[RPBE//rev-vdW-DF2] surface reaction CH₃OH_ads → CH₃O_ads + H_ads on single-crystal Mo(110): reaction barrier measured from the adsorbed reactant = 0.41 eV, apparent activation barrier, referenced to the gas-phase reactant = 0.13 eV
[RPBE//rev-vdW-DF2] reaction Ru(cyclo[C(CH2CH2)CHCHCHCH])(EtCp)* → Ru(EtCp)* + cyclo[C(CH2CH2)CHCHCHCH]* on Ru(10-11): reaction barrier measured from the adsorbed reactant = 0.19 eV